When SnGeSi2O8 in C2 (-2% biaxial strain in the (010) plane) is calculated with rigid-ion Morse (force field), the mean in-plane stress σ∥ (positive = tensile) is -0.206 GPa. When Na2Ni2Si2O7 in Ama2 is calculated with PBE+U, the largest on-site spin moment is 1.810 μ_B. We ran r2SCAN on a sheet of ordered AlSe₀.₅S₀.₅ and found that its directionally averaged hole effective mass (harmonic mean) is 2.268 mₑ. When tetragonal FePbCO₂ in P4/mmm, No. 123 is calculated with vdW-DF-C09, the theoretical Eg is 0.00 eV. When cubic PtTaSi in F4̄3m, No. 216 is calculated with MACE-MPA-0 (machine-learned potential), the bulk modulus B is 249 GPa. When InAlAsSb in R3m (+6.75% shear strain between [0001] and [11-20]) is calculated with PET-OMAD-S (machine-learned potential), the strain-induced change in total energy is 8.569 meV/atom and the shear stress is 1.412 GPa. When PdPtGeSi in Pm is calculated with PBE, the volumetric mass density is 10.43 g/cm^3, the avg. NN distance rNN is 2.467 Å, the length of lattice vector a is 5.714 Å, the cell parameter along the b axis is 3.623 Å, the c lattice constant is 6.187 Å and the cell angle beta (conventional cell) is 90.18 deg. We ran r²SCAN+rVV10 on rhombohedral SnCd₂Ag₄Mg in R3̄m, No. 166 and found that its theoretical Eg is 0.00 eV. We ran PBE on rhombohedral InKBrI in R3m, No. 160 (at p = 1.5 GPa) and found that its theoretical Eg is 2.53 eV. We ran EAM (force field) on cubic FePt₃ in Pm3̄m, No. 221 (fixed Ni₃Fe cell) and found that its modulus of rigidity (Hill average) is 63.09 GPa, its Hill Young's modulus EH is 183.3 GPa, its elastic stiffness constant C11 is 670.1 GPa, its elastic stiffness constant C12 is 637.0 GPa, its elastic stiffness constant C44 is 140.6 GPa and its VRH Poisson's ratio is 0.453. When rutile SnO2 in P42/mnm (-3% uniaxial strain along [001]) is calculated with LDA, the lowest q = 0 optical phonon frequency ν_opt (minus sign if imaginary) is 79.20 cm⁻¹. When tetragonal SnRuSr₂O₆ in I4/m, No. 87 (uniaxial strain ∥ [110]: +1.5%, transverse dimensions constant) is calculated with PBE (remark: not the ground state), the near-Fermi-level density of states (DOS, window half-width ≈ 0.2 eV) is 0.372 states/eV per atom, the DOS spin polarization near EF is -99.31 %, the largest on-site spin moment is 1.419 μ_B, the strain-induced change in total energy is 1.564 meV/atom and the uniaxial stress σ (positive in tension) is 3.301 GPa. When calcite-type FeCO₃ is calculated with LDA, the largest on-site spin moment is 3.390 μ_B. Experiment gives FeCO3 (R-3c) an ordered moment of 5 μB (calcite type, for Fe, neutron diffraction). We ran PBEsol on tetragonal Pd₂YSi₂ in I4/mmm, No. 139 and found that its near-Fermi-level density of states (DOS, window half-width ≈ 0.2 eV) is 0.499 states/eV per atom, its isotropically averaged Drude plasma energy is 5.415 eV, its basal-plane Drude plasma energy ħω_p is 4.599 eV, its free-carrier plasma energy in the c direction is 6.758 eV, its ρ0λ averaged over transport directions is 11.03 10⁻¹⁶ Ω m² and its in-plane ρ0 × λ (⊥ c) is 14.48 10⁻¹⁶ Ω m². We ran LDA+U on calcite-type MnCO₃ (under biaxial strain of -1% in the (101̄0) plane) and found that its conduction-band effective mass is 1.23 mₑ. When cubic K₃As in Fm3̄m, No. 225 (under biaxial strain of +1% in the (110) plane) is calculated with LDA, the theoretical minimum direct energy gap is 0.765 eV.